With r2SCAN meta-GGA, we obtain for Sr2Ir2O7 (Imma) a mean Sr Bader volume of 15.9 Å³, a mean Ir Bader volume of 11.6 Å³ and a mean O Bader volume of 12.5 Å³.
With r2SCAN+U+rVV10, we obtain for Na2V3Br8 (R-3m) a mean Na Bader volume of 10.0 Å³, a mean V Bader volume of 12.3 Å³ and a mean Br Bader volume of 35.6 Å³.
Calculations on La3MgN (Pm-3m) with r2SCAN+rVV10 yield a mean La Bader volume of 29.1 Å³, a mean Mg Bader volume of 34.6 Å³ and a mean N Bader volume of 15.5 Å³.
Calculations on K2Cu3CdF12 (R-3m) with r2SCAN meta-GGA yield a mean K Bader volume of 23.1 Å³, a mean Cu Bader volume of 7.2 Å³, a mean Cd Bader volume of 14.4 Å³ and a mean F Bader volume of 14.6 Å³.
Calculations on Sc2PtZn (Fm-3m) with r2SCAN meta-GGA yield a mean Sc Bader volume of 10.9 Å³, a mean Pt Bader volume of 30.1 Å³ and a mean Zn Bader volume of 19.8 Å³.
With r2SCAN+rVV10, we obtain for C5H8N2O (P-1) a mean C Bader volume of 8.0 Å³, a mean H Bader volume of 5.2 Å³, a mean O Bader volume of 16.2 Å³ and a mean N Bader volume of 19.4 Å³.
With r2SCAN+rVV10, we obtain for C18H12Cl2N2O (P-1) a mean C Bader volume of 10.3 Å³, a mean H Bader volume of 6.2 Å³, a mean O Bader volume of 19.9 Å³, a mean N Bader volume of 13.6 Å³ and a mean Cl Bader volume of 29.5 Å³.
Calculations on ZrAl2Si (I-4m2) with r2SCAN meta-GGA yield a mean Zr Bader volume of 15.4 Å³, a mean Al Bader volume of 13.5 Å³ and a mean Si Bader volume of 23.3 Å³.
With r2SCAN+rVV10, we obtain for Sr6Si2ON (Fm-3m) a mean Sr Bader volume of 20.2 Å³, a mean Si Bader volume of 51.4 Å³, a mean O Bader volume of 16.4 Å³ and a mean N Bader volume of 19.0 Å³.
Calculations on Mg2In2Sn (C2/c) with r2SCAN meta-GGA yield a mean Mg Bader volume of 7.6 Å³, a mean In Bader volume of 35.0 Å³ and a mean Sn Bader volume of 41.9 Å³.
With r2SCAN meta-GGA, we obtain for Ho3Cu4Ge4 (Immm) a mean Ho Bader volume of 15.8 Å³, a mean Cu Bader volume of 14.3 Å³ and a mean Ge Bader volume of 21.0 Å³.
Calculations on Cu2(SO4)3 (R-3) with r2SCAN meta-GGA yield a mean Cu Bader volume of 7.7 Å³, a mean S Bader volume of 3.4 Å³ and a mean O Bader volume of 14.4 Å³.